neutral Mg atom interacting with a neutral P atom in vacuum, lowest electronic state found, classical scattering by the repulsive part of the potential, by centre-of-mass energy
functional: scalar-relativistic MP2
remark: not checked against measurements; less sure, as one determinant describes the pair poorly
momentum-transfer cross section (at 100 eV): 2.61 Å²
momentum-transfer cross section (at 300 eV): 1.40 Å²
momentum-transfer cross section (at 1000 eV): 0.637 Å²
momentum-transfer cross section (at 3000 eV): 0.250 Å²

neutral Rb atom interacting with a neutral Y atom in vacuum, lowest electronic state found, classical scattering by the repulsive part of the potential, by centre-of-mass energy
functional: scalar-relativistic Hartree-Fock
remark: not checked against measurements
momentum-transfer cross section (at 100 eV): 5.39 Å²
momentum-transfer cross section (at 300 eV): 3.16 Å²
momentum-transfer cross section (at 1000 eV): 1.60 Å²
momentum-transfer cross section (at 3000 eV): 0.832 Å²

neutral Ge atom interacting with a neutral Hf atom in vacuum, lowest electronic state found, classical scattering by the repulsive part of the potential, by centre-of-mass energy
functional: scalar-relativistic MP2
remark: not checked against measurements; less sure, as one determinant describes the pair poorly
momentum-transfer cross section (at 100 eV): 4.53 Å²

neutral S atom interacting with a neutral Co atom in vacuum, lowest electronic state found, classical scattering by the repulsive part of the potential, by centre-of-mass energy
functional: scalar-relativistic CCSD(T)
remark: not checked against measurements
momentum-transfer cross section (at 100 eV): 2.86 Å²
momentum-transfer cross section (at 300 eV): 1.76 Å²
momentum-transfer cross section (at 1000 eV): 0.910 Å²

neutral S atom interacting with a neutral Ru atom in vacuum, lowest electronic state found, classical scattering by the repulsive part of the potential, by centre-of-mass energy
functional: scalar-relativistic CCSD(T)
remark: not checked against measurements
momentum-transfer cross section (at 100 eV): 3.66 Å²

neutral Te atom interacting with a neutral Bi atom in vacuum, lowest electronic state found, classical scattering by the repulsive part of the potential, by centre-of-mass energy
functional: scalar-relativistic LDA
remark: not checked against measurements
momentum-transfer cross section (at 100 eV): 6.16 Å²
momentum-transfer cross section (at 300 eV): 4.05 Å²
momentum-transfer cross section (at 1000 eV): 2.36 Å²
momentum-transfer cross section (at 3000 eV): 1.31 Å²

neutral Sb atom interacting with a neutral Tl atom in vacuum, lowest electronic state found, classical scattering by the repulsive part of the potential, by centre-of-mass energy
functional: scalar-relativistic Hartree-Fock
remark: not checked against measurements
momentum-transfer cross section (at 100 eV): 5.96 Å²
momentum-transfer cross section (at 300 eV): 3.95 Å²
momentum-transfer cross section (at 1000 eV): 2.31 Å²
momentum-transfer cross section (at 3000 eV): 1.29 Å²

neutral H atom interacting with a neutral Ta atom in vacuum, lowest electronic state found, classical scattering by the repulsive part of the potential, by centre-of-mass energy
functional: scalar-relativistic ωB97M-V
remark: not checked against measurements
momentum-transfer cross section (at 100 eV): 1.18 Å²
momentum-transfer cross section (at 300 eV): 0.575 Å²
momentum-transfer cross section (at 1000 eV): 0.223 Å²
momentum-transfer cross section (at 3000 eV): 0.0827 Å²

neutral Ag atom interacting with a neutral Pb atom in vacuum, lowest electronic state found, classical scattering by the repulsive part of the potential, by centre-of-mass energy
functional: scalar-relativistic LDA
remark: not checked against measurements
momentum-transfer cross section (at 100 eV): 5.75 Å²
momentum-transfer cross section (at 300 eV): 3.81 Å²
momentum-transfer cross section (at 1000 eV): 2.20 Å²
momentum-transfer cross section (at 3000 eV): 1.24 Å²

neutral Al atom interacting with a neutral Ba atom in vacuum, lowest electronic state found, classical scattering by the repulsive part of the potential, by centre-of-mass energy
functional: scalar-relativistic CCSD(T)
remark: not checked against measurements; a point of its curve is missing; less sure, as one determinant describes the pair poorly
momentum-transfer cross section (at 3000 eV): 0.586 Å²

neutral S atom interacting with a neutral K atom in vacuum, lowest electronic state found, classical scattering by the repulsive part of the potential, by centre-of-mass energy
functional: scalar-relativistic r2SCAN
remark: not checked against measurements
momentum-transfer cross section (at 100 eV): 3.40 Å²
momentum-transfer cross section (at 300 eV): 1.96 Å²
momentum-transfer cross section (at 1000 eV): 0.849 Å²
momentum-transfer cross section (at 3000 eV): 0.367 Å²

neutral O atom interacting with a neutral Zr atom in vacuum, lowest electronic state found, classical scattering by the repulsive part of the potential, by centre-of-mass energy
functional: scalar-relativistic ωB97M-V
remark: not checked against measurements
momentum-transfer cross section (at 100 eV): 2.54 Å²
momentum-transfer cross section (at 300 eV): 1.59 Å²
momentum-transfer cross section (at 1000 eV): 0.787 Å²
momentum-transfer cross section (at 3000 eV): 0.351 Å²

single gas-phase pair of neutral Re atoms, lowest electronic state found, classical scattering by the repulsive part of the potential, by centre-of-mass energy
functional: scalar-relativistic r2SCAN
remark: not checked against measurements
momentum-transfer cross section (at 100 eV): 5.03 Å²
momentum-transfer cross section (at 300 eV): 3.49 Å²
momentum-transfer cross section (at 1000 eV): 2.15 Å²
momentum-transfer cross section (at 3000 eV): 1.28 Å²

an isolated pair of neutral C and I atoms, lowest electronic state found, classical scattering by the repulsive part of the potential, by centre-of-mass energy
functional: scalar-relativistic Hartree-Fock
remark: not checked against measurements
momentum-transfer cross section (at 100 eV): 3.15 Å²
momentum-transfer cross section (at 300 eV): 1.74 Å²
momentum-transfer cross section (at 1000 eV): 0.808 Å²
momentum-transfer cross section (at 3000 eV): 0.346 Å²